1. BaAl2Sn2 [P4/nmm]: r2SCAN 400–700 nm absorption cross section per volume of a sphere in water in the small-particle limit 11 μm²/μm³, 700–1350 nm absorption cross section per volume of a sphere in water in the small-particle limit 4.9 μm²/μm³
2. BiPt₂O₆ [P-31m]: r2SCAN 400–700 nm absorption cross section per volume of a sphere in water in the small-particle limit 6.4 μm²/μm³, 700–1350 nm absorption cross section per volume of a sphere in water in the small-particle limit 12 μm²/μm³
3. SrMgCu [P-62m]: r2SCAN 400–700 nm absorption cross section per volume of a sphere in water in the small-particle limit 35 μm²/μm³, 700–1350 nm absorption cross section per volume of a sphere in water in the small-particle limit 4.4 μm²/μm³
4. La₃BiO₂ [I4/mmm]: r2SCAN 400–700 nm absorption cross section per volume of a sphere in water in the small-particle limit 9.5 μm²/μm³, 700–1350 nm absorption cross section per volume of a sphere in water in the small-particle limit 17 μm²/μm³
5. Cu₂MnAl Heusler alloy: r2SCAN 400–700 nm absorption cross section per volume of a sphere in water in the small-particle limit 25 μm²/μm³, 700–1350 nm absorption cross section per volume of a sphere in water in the small-particle limit 4.6 μm²/μm³
6. Li₂CaAl₂Ge₂ [R-3m]: r2SCAN 400–700 nm absorption cross section per volume of a sphere in water in the small-particle limit 7.1 μm²/μm³, 700–1350 nm absorption cross section per volume of a sphere in water in the small-particle limit 2.3 μm²/μm³
7. LaCr₂Si₂C [P4/mmm]: r2SCAN 400–700 nm absorption cross section per volume of a sphere in water in the small-particle limit 13 μm²/μm³, 700–1350 nm absorption cross section per volume of a sphere in water in the small-particle limit 5.3 μm²/μm³
8. Mg₂CuGa₈ [P4/mmm]: r2SCAN 400–700 nm absorption cross section per volume of a sphere in water in the small-particle limit 5.1 μm²/μm³, 700–1350 nm absorption cross section per volume of a sphere in water in the small-particle limit 1.4 μm²/μm³